DFT (r2SCAN) gives a (100)-oriented orthorhombic lanthanum titanium trioxide surface (Pnma, No. 62) (8.4 Å film) a mean nearest-neighbour distance of 2.032 Å, a distance between the top and bottom atomic planes of the slab of 7.427 Å and a shortest interatomic distance of 1.832 Å.